First-principles data

Task: estimate the r2SCAN+rVV10 result for a bilayer of α-In2Se3-type Ga2Se3 (fourfold side down) sliding from AbBcA BaAcB to AbBcA CbBaC stacking (sites lettered from the bottom, anions in capitals) (remark: not checked against measurements).
Answer: magnitude of the electrostatic potential step across a lone α-In2Se3-type Ga2Se3 layer on this lattice 1.285 V, change in the electrostatic potential step (vacuum above minus below) -47.0 mV, switchable 2D polarization (half the magnitude of the change in the vertical dipole per area) 0.208 pC/m and interlayer binding energy (in AbBcA BaAcB stacking) 16.21 meV/Å²